DFT results

| crystal | space group | functional | states at the Fermi level [per eV per atom] |
|---|---|---|---|
| Ta2RhPt intermetallic | I4/mmm | r²SCAN | 0.62 |
| Zr5Co4Zn intermetallic | P4/mmm | r²SCAN | 0.44 |
| Pd3Cd intermetallic | I4/mmm | r²SCAN | 0.54 |
| YMn4Al8 intermetallic | I4/mmm | r²SCAN | 0.30 |
| Fe(SO4)2 | C2/m | r2SCAN+U+rVV10 | 0.15 |
| Mn2AlSi (manganese aluminum silicide) | Pmmm | r²SCAN | 0.38 |
| MnRhIrAl | F-43m | r²SCAN | 0.45 |
| La6SiSe3S2 | C2/m | r2SCAN+rVV10 | 0.41 |
| Zr4Bi3 | I-43d | r²SCAN | 0.75 |
| Y5PdAl4 | P4/mmm | r²SCAN | 0.34 |
| AgCd intermetallic | Pm-3m | r²SCAN | 0.25 |
| Y6BS5 | C2/m | r²SCAN | 0.32 |
| K2Sc2Bi2Se (potassium scandium bismuth selenide) | I4/mmm | r2SCAN+rVV10 | 0.18 |
| La3Au2In9 intermetallic | Immm | r²SCAN | 0.34 |
| DyCo2Si2 (dysprosium cobalt silicide) | I4/mmm | r²SCAN | 0.43 |
| La2MnPt4Sn3 | P-4m2 | r²SCAN | 0.49 |
| InZrS2 (indium zirconium sulfide) | R-3m | r2SCAN+rVV10 | 0.44 |
| LaRhGe (lanthanum rhodium germanide) | P21/c | r²SCAN | 0.73 |
| Ru5Pt7 intermetallic | Cm | r²SCAN | 0.88 |
| BaIr2 intermetallic | P6/mmm | r²SCAN | 1.01 |
| LaFe4Zn8 intermetallic | I4/mmm | r²SCAN | 0.50 |
| Pd2Au2In intermetallic | C2/m | r²SCAN | 0.36 |
| Ta3Nb2Mo2 intermetallic | R-3m | r²SCAN | 0.97 |
| L21 Ni2NbAl | - | r²SCAN | 0.54 |
| La2Mg6Si3 | P-62m | r²SCAN | 0.13 |
| Ba2CuTe2F2 | P-4m2 | r2SCAN+rVV10 | 0.54 |
| Th7Pb intermetallic | Fm-3m | r²SCAN | 1.42 |
| Mg4Pd7Ga6 intermetallic | Im-3m | r²SCAN | 0.35 |
| HfMn2Pt8 intermetallic | C2/m | r²SCAN | 0.62 |
| YNiCu3 intermetallic | Cmcm | r²SCAN | 0.56 |
| SrPdNpSe3 | P21/m | r2SCAN+rVV10 | 0.16 |
| La2GaSi3 (lanthanum gallium silicide) | Imm2 | r²SCAN | 0.36 |